Crystal & Space group & Theory & E$_{form}$ [eV/atom] \\
\hline
MnCoPt$_3$Fe$_3$ & P$\bar{4}$m2, No. 115 & PET-OMat-S (machine-learned potential) & -0.16 \\